Computed values

NaSe (#2) by evGW@r2SCAN -> calculated Eg (direct) 3.611 eV
SrAu2Al3 (#191) by r²SCAN -> mean atomic volume 19.9 A^3/atom
TiRh5 (#65), +2% axial strain in the [001] direction by HSE06 -> calculated energy gap 0.00 eV
GaAl4N5 (#160), under 4 GPa by PBEsol (remark: without LO-TO splitting) -> top zone-centre optical mode 856 cm-1
HfTiZrPd (#99) by HSE06 (remark: doubtful: it includes the strain energy of another functional's geometry) -> formation enthalpy -0.32 eV per atom
Na2O (P42/mnm) by LDA -> formation enthalpy -1.41 eV per atom [measured: Na2O (C1 type, Fm-3m): formation enthalpy = -430.6 kJ/mol (298 K)]
RbLi2Sb (#225) by PBEsol (remark: without LO-TO splitting) -> top zone-centre optical mode 231 cm-1
CsTlI2 (#160) by AFQMC -> atomisation energy per atom 2.706 eV per atom